DFT results

Task: estimate the HSE06 ΔSCF on r²SCAN geometries result for a Zn atom (with a share of the trapped electrons; neighbours O at 1.94, 1.95 and 2.07 Å; nearest metal Zn at 2.42 Å; 4.34 Å from the defect) at interstitial H (charge -1; as a hydroxyl; nearest metals Zn at 2.4 Å, Zn at 2.4 Å, In at 2.6 Å, Zn at 2.7 Å and In at 2.9 Å) in amorphous indium-zinc oxide (1:5 In:Zn) (remark: not checked against measurements; a learned potential made the glass; it may ionize in a larger cell; metals trap two of the electrons, and in HSE06 such forms are almost never as stable as charge +1; without the cell's charged background, about 0.2 eV higher per unit of positive charge).
Answer: core-level Zn 2p binding-energy shift (relative to its element's mean in the defect-free film) -0.01 eV

Q: What does DFT-r2SCAN give for an O atom (bonded to 3 In and 1 Zn; 3.39 Å from the defect) at an O vacancy holding one H (charge -1; as H on metal; the missing O was bonded to 1 In, 1 Ga and 2 Zn; nearest metals Ga at 1.5 Å, Zn at 1.9 Å, In at 2.0 Å, Zn at 2.7 Å and Zn at 2.8 Å) in amorphous InGaZnO_x (In/Ga/Zn molar ratio 5/1/6) (remark: not checked against measurements; a learned potential made the glass; it may ionize in a larger cell; metals trap two of the electrons, and in HSE06 such forms are almost never as stable as charge +1; without the cell's charged background, about 0.2 eV higher per unit of positive charge; with the core hole its sign may differ)?
A: The initial-state O 1s binding-energy shift (relative to its element's mean in the defect-free film) is -0.20 eV and the initial-state O 1s binding-energy shift (relative to the same atom without the defect) is -0.32 eV.

Q: What does RPBE give for I_i in nickel (Fm-3m, cubic) (ferromagnetic, most stable site, I takes a site of Ni and pushes that atom out, I next to 12 Ni, host Ni displaced off the lattice sites) (remark: rough, from a coarse k-mesh)?
A: The relaxation volume is 32.3 Å³.

Task: estimate the DFT-HSE06 result for Ag_i in baddeleyite-type hafnia (charge +2, spin 1/2, about Ci symmetry, nucleus: O with 3 Hf at 2.03 to 2.14 Å, 4.74 Å from the atom with the most spin, mean of 2 alike).
Answer: isotropic ¹⁷O hyperfine coupling a -2.14 MHz, axial ¹⁷O hyperfine coupling b (A∥ = a + 2b) -1.33 MHz, quadrupole coupling eQVzz/h of ¹⁷O 0.73 MHz, field-gradient asymmetry η 0.80, net spin on the atom (in its Voronoi cell) 0.008 electrons and net p spin on the atom (in its PAW sphere) 0.006 electrons

Q: What does LAK on r²SCAN geometries give for a Zn atom (bonded to 4 O; 3.46 Å from the defect) at interstitial H (charge -1; as H on metal; nearest metals Ga at 1.6 Å, Ga at 2.9 Å, In at 3.0 Å, Zn at 3.5 Å and Ga at 3.5 Å) in amorphous InGaZnO_x (In/Ga/Zn molar ratio 3/2/1) (remark: such values missed their lab check; a learned potential made the glass; usually not the lowest form at this charge)?
A: The quadrupole coupling C_Q of ⁶⁷Zn is 33.6 MHz.

Task: estimate the r²SCAN+rVV10//rev-vdW-DF2 result for *SiH3CH3 decomposition to *CH3 + *SiH3 over the Si-terminated (10-12) facet of NbSi2 already covered by 16.3 F adatoms per nm² (surface cell area 1.53 nm²) (remark: the same calculation in rev-vdW-DF2 missed its lab check on clean surfaces' barriers; the surface itself rearranges; it may split as it lands; the layer has a lower arrangement that the search missed; the layer rearranges into a higher form than its reference, and a lower one may exist; may include a further rebuilding of the surface; a lower path, on which other bonds change too, may exist).
Answer: activation barrier from the adsorbed reactant 4.99 eV

Q: What does DFT-r2SCAN give for a Ga dangling bond (backed by three N) with added SH near the interface of SiO2 on the polar faces of GaN (0.6 Å into the GaN from interface 1, the Ga face, (0001), of GaN against SiO2) (remark: one site in one model; a lower structure may be missing; the passivant also bonds to other atoms; a nearby site is lower; a lower state of another sort isn't counted; its depth differs with its charge; the same calculation in HSE06 missed its lab check)?
A: The transition level above valence band of GaN (+2/0) is 0.03 eV.

Q: What does PBEsol on r²SCAN geometries give for Zn_N in diniobium nitride (P-31m, trigonal) (most stable of the symmetry-inequivalent sites, chemical-potential limits from the pure elements or the onset of spontaneous vacancies, other compounds neglected) (remark: not checked against measurements)?
A: The solution energy (Nb-rich, Zn from bulk Zn) is 3.41 eV and the solution energy (N-rich, Zn from bulk Zn) is 6.63 eV.

Task: estimate the HSE06 on r²SCAN geometries result for an O atom (neighbours Ga at 1.82 Å (which has 3 O), Ga at 1.87 Å (4 O), Ga at 1.91 Å (5 O); 3.06 Å from the defect) at an O vacancy holding one H (charge 0; as H on metal; the missing O was bonded to 1 In and 2 Ga; nearest metals Ga at 1.8 Å, Ga at 2.2 Å, In at 2.2 Å, Ga at 2.9 Å and Ga at 3.3 Å) in amorphous In-Ga oxide (In:Ga = 1:5) (remark: not checked against measurements; a learned potential made the glass; it may ionize in a larger cell; this form is never the stable one in HSE06).
Answer: isotropic ¹⁷O hyperfine coupling -60.6 MHz, principal ¹⁷O hyperfine value (smallest in size) -52.8 MHz, principal ¹⁷O hyperfine value (middle in size) -53.0 MHz and principal ¹⁷O hyperfine value (largest in size) -76.0 MHz

Q: What does RPBE//rev-vdW-DF2 give for the surface reaction WCl6_ad → WCl5_ad + Cl_ad on Si-terminated WSi2(112) (tetragonal phase) in the presence of 4.8 coadsorbed I per nm² (surface cell area 1.24 nm²) (remark: the saddle has no imaginary mode on a rigid slab; the layer rearranges into a higher form than its reference, and a lower one may exist; it binds differently on the clean surface)?
A: The energy of the transition state less that on the clean surface, both relative to the gas is 2.86 eV.

Task: estimate the rev-vdW-DF2 result for the reaction Co(iPr-dad)2* → Co(CH3CH(CH3)NCHCNCH(CH3)CH3)(iPr-dad)* + H* on Co/Si-terminated CoSi(100) precovered with 14.1 Si per nm² (1.56 nm² cell, iPr-dad: 1,4-diisopropyl-1,4-diazabutadiene) (remark: this method missed its lab check on clean surfaces' barriers; the surface itself rearranges).
Answer: activation barrier from the adsorbed reactant 1.04 eV, energy of the transition state relative to the gas-phase reactant -0.75 eV and energy of the transition state less that on the clean surface, both relative to the gas 0.60 eV

Q: What does DFT-r2SCAN give for an In atom (bonded to 6 O; 3.24 Å from the defect) at interstitial H (charge -1; as H on metal; nearest metals In at 1.8 Å, Zn at 2.2 Å, In at 2.8 Å, In at 3.2 Å and In at 3.2 Å) in amorphous InGaZnO_x (In/Ga/Zn molar ratio 10/1/1) (remark: such values missed their lab check, which had only other elements; a learned potential made the glass; usually not the lowest form at this charge; includes a lasting rearrangement of the glass)?
A: The quadrupole coupling C_Q of ¹¹⁵In is 211 MHz and the field-gradient asymmetry η is 0.33.

Task: estimate the DD-RSH-CAM result for Ce_Dy in bixbyite dysprosia (Wyckoff 8a site, 6-fold coordinated by O, mean neighbour distance 2.28 Å).
Answer: distance from the Ce atom to its nearest neighbour, O (charge +1) 2.23 Å, displacement of the Ce atom from the lattice site (charge +1) 0.00 Å, distance from the Ce atom to its nearest neighbour, O (charge 0) 2.35 Å, displacement of the Ce atom from the lattice site (charge 0) 0.00 Å, distance from the Ce atom to its nearest neighbour, O (charge -1) 2.35 Å and displacement of the Ce atom from the lattice site (charge -1) 0.14 Å

Q: What does r²SCAN ΔSCF give for a Ga atom (with a share of the trapped electrons; neighbours O at 1.83 and 1.95 Å; H at 2.14 Å; nearest metal In at 2.68 Å; 2.06 Å from the defect) at an O vacancy holding one H (charge -1; as H on metal; the missing O was bonded to 3 Ga; nearest metals Ga at 1.5 Å, Ga at 2.1 Å, Ga at 2.4 Å, Ga at 3.7 Å and Ga at 3.8 Å) in amorphous In-Ga-Zn oxide (In:Ga:Zn = 1:4:1) (remark: not checked against measurements; a learned potential made the glass; metals trap two of the electrons, and in HSE06 such forms are almost never as stable as charge +1; without the cell's charged background, about 0.2 eV higher per unit of positive charge)?
A: The core-level Ga 2p binding-energy shift (relative to its element's mean in the defect-free film) is -0.36 eV.

Task: estimate the HSE06 on r²SCAN geometries result for an O atom (bonded to 2 In and 1 Zn; 3.36 Å from the defect) at interstitial H (charge -1; as H on metal; nearest metals Zn at 1.6 Å, In at 2.0 Å, Zn at 2.4 Å, Zn at 2.7 Å and Zn at 3.1 Å) in amorphous indium-zinc oxide (1:1 In:Zn) (remark: such values missed their lab check; a learned potential made the glass; usually not the lowest form at this charge; includes a lasting rearrangement of the glass).
Answer: quadrupole coupling C_Q of ¹⁷O 5.66 MHz

Q: What does optB88-vdW//rev-vdW-DF2 give for the reaction Mo((CH3)3CN)2(NH3)* → Mo((CH3)3CNH)((CH3)3CN)(NH2)* on Mo/N-terminated β-Mo2N(001) (remark: this method puts whole depositions too far uphill; the program warned about an electronic state)?
A: The reaction energy (each species adsorbed separately) is -0.46 eV.

Q: What does DFT-r2SCAN give for MgZnO2 (Pmc2₁) with 3.12% Hf on the Mg site, 6.6×10²⁰ Hf atoms/cm³ (neutral dopants arranged periodically in an ordered alloy, fixed undoped r2SCAN cell, without spin-orbit interaction) (remark: not checked against measurements)?
A: The number of free electrons per dopant is 2.

Task: estimate the harmonic transition-state theory on optB88-vdW//rev-vdW-DF2 result for RuCl2(CO)2* → RuCl(CO)2* + Cl* on Al/Ru-terminated RuAl(110) (remark: the same calculation in rev-vdW-DF2 missed its lab check on barriers).
Answer: log10 of the forward rate constant in s⁻¹ (200 °C) 10.5, log10 of the forward rate constant in s⁻¹ (300 °C) 10.9, log10 of the forward rate constant in s⁻¹ (400 °C) 11.2 and log10 of the backward rate constant in s⁻¹ (300 °C, per site at unit coverages) 9.6

Q: What does ωB97M-V/SMD//B3LYP-D4 give for the third transition state in the aqueous cleavage of the Si-N bond of SiF3-N(SiH3)2 (a cluster model of silicon nitride) by H3PO4 (no further explicit waters, etchant at 1 mol/L, associative path; at this point: Si-N breaks)?
A: The Si-N Wiberg bond order (bond to the leaving group) is 0.17, the intrinsic atomic orbital charge on the central Si is 2.10 e and the intrinsic atomic orbital charge on the leaving N is -1.15 e.

Task: estimate the r²SCAN ΔSCF on r²SCAN+rVV10 geometries result for an O atom (in C3NiO3; bonded to C; O-C 1.16 Å; one of 2 alike) of the adsorbed product of the step Ni(CO)4 → Ni(CO)3* + CO* on bare Ir(111) surface (adsorbate coverage of 0.98 per nm²) (remark: its lab check passed, but had no case like this; the product may have lower forms).
Answer: core-level O 1s binding energy (from the Fermi level, calibrated to one measured line) 531.29 eV

Q: What does rev-vdW-DF2//r²SCAN+rVV10 give for the reaction O-GaEt2* + N2H4 → O-GaEt(NHNH2)* + C2H6 (co-reactant's ligand exchange; following O-H* + GaEt3 → O-GaEt2* + C2H6; the grafted Ga is bonded to one O and one OH of the surface) on hydroxylated α-cristobalite SiO2(101) (single silanols, 4.9 OH/nm²) (1.63 nm² supercell) (remark: r2SCAN+rVV10 missed its lab check on barriers)?
A: The activation barrier (from the adsorbed state) is 1.13 eV, the transition-state energy (relative to the separated reactants) is 0.05 eV and the reverse barrier (from the adsorbed products) is 0.94 eV.

Q: What does PBEsol on r²SCAN geometries give for Sn_Ru in Al3Ru2 (I4/mmm, tetragonal) (remark: not checked against measurements)?
A: The solution energy (against bulk Sn and bulk Ru) is 2.55 eV.

Task: estimate the r²SCAN-D4/SMD//B3LYP-D4 result for the aqueous oxidation of the Si-H bond of SiF3-H by peracetic acid with HF (+3 explicit H2O, [preassociated etchant] = 1 M, stepwise oxidation) (remark: this method missed its lab check).
Answer: Gibbs energy of the reactant complex relative to the separated reactants (25 °C) 14.9 kJ/mol, Gibbs energy of the first transition state relative to the separated reactants (Si-O forms and 3 H transfers, 25 °C) 21.7 kJ/mol, Gibbs energy of the first intermediate relative to the separated reactants (adduct, 25 °C) 18.1 kJ/mol, Gibbs energy of the second transition state relative to the separated reactants (Si-F forms and H transfer, 25 °C) 32.6 kJ/mol, Gibbs energy of the second intermediate relative to the separated reactants (adduct, 25 °C) 24.3 kJ/mol and Gibbs energy of the third transition state relative to the separated reactants (H-O forms, Si-H breaks and O-O breaks, 25 °C) 33.6 kJ/mol

Task: estimate the optB88-vdW//rev-vdW-DF2 result for the reaction Ru(C6H6)(tmm)* → Ru(CH2C(CH)CH2)(C6H6)* + H* on Ru(0001) precovered with 3.1 tmm per nm² (1.59 nm² cell, tmm: trimethylenemethane) (remark: the same calculation in rev-vdW-DF2 missed its lab check on clean surfaces' barriers; it binds differently on the clean surface).
Answer: energy of the transition state less that on the clean surface, both relative to the gas 2.53 eV